Simulation summary

DFT-HSE06 predicts that Co2HfGe2 [Fmmm, orthorhombic] has a computed Eg of 0.00 eV.